Computed values

formula & space group & method & remark & mixing energy relative to Co2WSi2 and Co2WGe2 in the I4/mmm structure [meV atom⁻¹] \\
\hline
ordered Co2WSi0.5Ge1.5 & Amm2 & r2SCAN & doubtful: the cell and its end members may not have kept one structure & -2.960 \\